Crystal	Space group	System	Theory	Remark	Result	experiment
ordered WS$_{1.5}$Se$_{0.5}$	-	free-standing 2D crystal	GGA-PBE	doubtful	conduction band minimum below the vacuum level 3.6 eV	-
α-Sr$_{2}$VO$_{4}$	I4/mmm	-	HSE06	-	net magnetic moment μ 0.1 μB/atom	-
MgCd2Hg3Se6	P3m1	+2% uniaxial strain along [1-100]	GGA-PBEsol	-	cell volume per atom 28 Å^3/atom	-
hexagonal Y$_{3}$SiF$_{5}$	P-62m	-	GGA-PBEsol	-	density 4.197 g/cm³; average nearest-neighbor distance 2.288 Å; cell length a 6.849 Å; lattice constant c 3.796 Å; ⟨d$_{NN}$⟩ (Si site, 6-fold coordination) 2.932 Å	-
Mo$_{3}$S$_{5}$Se	-	free-standing 2D crystal	TPSS	doubtful: it includes the strain energy of another functional's geometry	E$_{f}$ -0.8 eV atom⁻¹	-
cubic NdCd	Pm-3m	+1% isotropic strain within the (110) plane	SevenNet-l3i5 (machine-learned potential)	-	cell volume per atom 29 Å^3/atom	-
Sn$_{2}$ZrPtS$_{4}$Se$_{4}$	-	free-standing 2D crystal, in-plane uniaxial ε = +1.5%, ⊥ shortest lattice translation	PBE0@PBE	-	conduction band minimum below the vacuum level 5.0 eV	-
orthorhombic tantalum pentoxide	Cmmm	+1.5% uniaxial deformation along [100]	GGA-PBE	-	cell length a 3.929 Å; cell parameter along the b axis 13.05 Å; lattice constant c 3.889 Å; density 7.363 g/cm³; average nearest-neighbor distance 1.955 Å; shortest Ta–neighbor distance in the first coordination shell 1.915 Å	unstrained Ta2O5 (rhombic): density = 8.2 g/cm³